Simulation summary

Formula  Case  Theory  Remark  (+2/+1) charge transition level above the VBM of amorphous InGaZnO₄ [eV]  Trap depth below the conduction band of amorphous InGaZnO₄, +2/+1 transition [eV]  (+2/+1) charge transition level above the VBM of amorphous SiO₂ [eV]  Trap depth below the conduction band of amorphous SiO₂, +2/+1 transition [eV]  (+2/0) charge transition level above the VBM of amorphous InGaZnO₄ [eV]  Trap depth below the conduction band of amorphous InGaZnO₄, +2/0 transition [eV]
interstitial Zn near the a-SiO₂/a-InGaZnO₄ interface (model 2)  within amorphous SiO₂, 0.7 Å off interface 1, attached to 4 O in charge state q = +2, to 4 O in charge state q = 0  HSE06 hybrid DFT  one site in one model; one charge is only metastable; includes a wider rearrangement of the stack; this method missed its lab check  3.28  -0.66  4.71  2.76  2.65  -0.03